We ran HSE06+D3(BJ) on Bi substituting for Se (site 2 of 2) in InSbSe [Cm] (1 in 12) (remark: doubtful: it includes the strain energy of another functional's geometry) and found that its substitution energy is 2.28 eV. We ran r2SCAN+SOC on As substituting for Sb (site 4 of 4) in Ga5Al2Sb7 [I-4m2] (1 in 14) (remark: doubtful: it includes the strain energy of another functional's geometry) and found that its substitution energy is -0.25 eV. When Hf incorporated on the Nb sublattice (HfNb) (site 1 of 3) in TiNb7 [I4/mmm, tetragonal] (1/28 substitution) is calculated with PET-MAD-S 1.6 (machine-learned potential), the substitution energy is 0.28 eV. When Pt substituting for Pd (site 2 of 5) in ScNbPd14 [P4/mmm] (1 in 28) is calculated with r2SCAN+SOC (remark: doubtful: it includes the strain energy of another functional's geometry), the substitution energy is 0.01 eV. We ran HSE06 on Mg incorporated on the Zn sublattice (MgZn) (site 1 of 2) in Cd2Hg3Zn3S8 [P-4, tetragonal] (1/6 substitution) (remark: doubtful: it includes the strain energy of another functional's geometry) and found that its substitution energy is -1.22 eV. We ran GAM on Pt incorporated on the Ru sublattice (PtRu) (13-fold site) in MoRu3Si2 [P4/mmm, tetragonal] (1/12 substitution) (remark: doubtful: it includes the strain energy of another functional's geometry) and found that its substitution energy is 0.20 eV. We ran LDA on Cd incorporated on the Al sublattice (CdAl) (site 3 of 6) in Al4As3Sb [Cm, monoclinic] (1/24 substitution) (remark: doubtful: it includes the strain energy of another functional's geometry) and found that its substitution energy is 1.18 eV. When Sb substituting for Mg in Rb3MgH5 [I4/mcm] (1 in 4) is calculated with r2SCAN, the substitution energy is 2.65 eV. When La incorporated on the Sr sublattice (LaSr) in Sr2Cu3InSn4 [C222, orthorhombic] (1/6 substitution) is calculated with HSE06, the substitution energy is -0.67 eV. When Sc substituting for Ti in TiS2 [I41/amd] (1 in 8) is calculated with optB88-vdW, the substitution energy is -0.36 eV. We ran PET-MAD-S 1.6 (machine-learned potential) on Si incorporated on the Ga sublattice (SiGa) in Cu6ZnGa [P-6m2, hexagonal] (1/6 substitution) and found that its substitution energy is 0.08 eV. We ran WC on Zn incorporated on the Al sublattice (ZnAl) in AlB2 (aluminium diboride) [P6/mmm, hexagonal] (1/8 substitution) (remark: doubtful: it includes the strain energy of another functional's geometry) and found that its substitution energy is 0.83 eV.